Ag$_{3}$InSnBi (R3, no. 146) by r2SCAN (remark: without LO-TO splitting) => highest zone-center phonon 186 cm-1